DFT results

formula, space group, system, method, remark, result
"OH/H-terminated Si(100)-(2×1) (one of each per dimer, all OH on the same side of the dimer row)", -, "band of the antisymmetric C-H stretch of CH2 bonded to C and N (the lower in wavenumber of 2 such; one mode per cell) at the reacting site after the step O-H* + Hf(NEtMe)4 → O-Hf(NEtMe)3* + HNEtMe, 1.2 nm² cell", GGA-PBEsol, the product may have lower forms, vibrational frequency in the harmonic approximation 2867 cm⁻¹
"NH₂/NH-terminated β-Si₃N₄(0001) (6.0 NH₂ nm⁻², 6.0 NH nm⁻²)", -, "loss peak (mostly the scissor of NH2 bonded to Si) in the infrared difference spectrum (after less before, reacting groups only, field normal to the surface, 20 cm-1 line width) of the step N-H* + MoF6 → N-MoF5* + HF, 1.5 nm² cell", r²SCAN+rVV10, such values missed their lab check in r2SCAN+rVV10; the product may have lower forms, vibrational frequency in the harmonic approximation 1537 cm⁻¹
amorphous SiO2 with 4.1 Si-CH3 per nm², -, "band of the rock of CH3 bonded to Si (mixed with the motion of the slab's own bonds; the higher in wavenumber of 2 such; 11 modes per cell), 1.5 nm² cell", r²SCAN+rVV10, "such values missed their lab check in r2SCAN+rVV10; one small patch, and a learned potential made the glass; less sure, as it couples to atoms that were held", intensity-weighted harmonic frequency ΣI_iω_i/ΣI_i 816 cm⁻¹; harmonic vibrational frequency upon H-to-D isotopic substitution 709 cm⁻¹
HfSiO₄, I4₁/amd, "aluminum-hydrogen pair (Al(Si)–Hᵢ), charge 0, C1 symmetry, local vibrational mode: the highest of 4, mainly a stretch of O-H", PBEsol at r²SCAN's lattice, "rough, as the stretch pulls hard on its neighbours", vibrational frequency in the harmonic approximation 3115 cm⁻¹
"hydroxylated m-HfO₂(-111) surface (OH coverage: 2.3 nm⁻² terminal, 2.3 nm⁻² bridging)", -, "band of the O-H stretch of hydrogen-bonded OH bonded to two Hf (the higher in wavenumber of 2 such; one mode per cell) at the reacting site before the step (O)2HfCl2* + H2O → (O)2HfCl(OH)* + HCl (earlier: HfCl4 binds at O-H and loses Cl as HCl, then the grafted group loses Cl as HCl to another O-H), 1.3 nm² cell", GGA-PBEsol, such values missed their lab check in r2SCAN+rVV10, vibrational frequency in the harmonic approximation 3038 cm⁻¹
hydroxyl-covered (0001) face of alpha-Al₂O₃ with 15.3 bridged OH groups/nm², -, "band of the O-H stretch of OH bonded to Mo (one mode per cell) at the reacting site after the step O-MoF5* + H2O → O-MoF4(OH)* + HF (earlier: MoF6 binds at O-H and loses F as HF), 1.4 nm² cell", rev-vdW-DF2, such values missed their lab check in r2SCAN+rVV10; the product may have lower forms, vibrational frequency in the harmonic approximation 3631 cm⁻¹